Calculated properties

| crystal | symmetry | system | theory | remark | result | observed |
|---|---|---|---|---|---|---|
| ordered CuTe0.5Se0.5 | P3m1 | - | r2SCAN | doubtful: it includes the strain energy of another functional's geometry | heat of formation -0.1 eV per atom | - |
| Mg4Zn3O7 | R-3m | +1.2% (0001) biaxial strain | PBE | - | electron band mass 0.32 m_e | - |
| calcium digermanide | Cmmm | - | MACE-MPA-0 (machine-learned potential) | - | relative energy vs. the P63mc polymorph 83.49 meV atom⁻¹ | - |
| CsCl-type CsI | Pm-3m | -3.6% biaxial strain in the (110) plane | PBE | - | energy difference ΔE with respect to the unstrained lattice 9.211 meV atom⁻¹; average in-plane normal stress (+ tensile, − compressive) -0.881 GPa | - |
| Mn2O3 | Cmcm | - | PW91 | doubtful: it includes the strain energy of another functional's geometry | heat of formation -1.5 eV per atom | Mn2O3 (phase not stated): formation enthalpy = -959.8 kJ/mol (298 K) |
| ScGaO3 | R3c | pressure: 5 GPa | PBE | - | volume change -2.759 % | - |
| TiNb3O8 | Immm | - | r2SCAN | - | heat of formation -2.9 eV per atom | - |
| Ge2VBiS5 | P3m1 | at 1.5 GPa | r2SCAN+rVV10 | - | maximum site-projected spin moment 1.945 Bohr magnetons | - |
| InAl2As2Bi | P3m1 | - | PET-OMAD-S (machine-learned potential) | - | B0 52 GPa | - |
| alpha-zirconium monosilicide | - | - | PBEsol | - | heat of formation -1.0 eV per atom | formation enthalpy = -37 kcal/mol (FeB type, 298 K) |
| Ru3PtNi3Ge4 | P3m1 | - | PBEsol | - | calculated band gap 0.0 eV | - |
| ζ-dimanganese nitride | - | - | PBE | - | magnetic moment 1.4 μB per atom | - |